## antipolar orthorhombic (Pbca) HfO2 with La on 6.25% of the cation sites and compensating vacancies on 1.56% of the O sites, clamped to the polar phase's (001) plane at 0% biaxial strain, in its own lowest orientation, one quasi-random Hf30La2O63 cell
r2SCAN+rVV10 results
remark: not checked against measurements
relative energy (polar Pca2_1 film = 0): -10.1 meV per formula unit

## Hf₀.₅Zr₀.₅O₂ in the antipolar Pbca structure with a cation-site Ce doping level of 12.5%, coherent with the (001) plane of the polar phase at 0% biaxial strain, in its own most stable orientation, one SQS supercell (Hf₁₄Zr₁₄Ce₄O₆₄)
PBEsol results
remark: not checked against measurements
relative energy (polar Pca2_1 film = 0): -3.1 meV per formula unit